Computed values

Nb₂TaHfC₄ [#160], (112̄0) facet, 6.3-Å-thick slab / PET-MAD-S 1.6 (machine-learned potential) / surface energy 3.50 J/m²
InCd₂NaS₄ [#121] / HSE / theoretical widest gap near the Fermi level 2.521 eV / theoretical gap between filled and empty levels 2.521 eV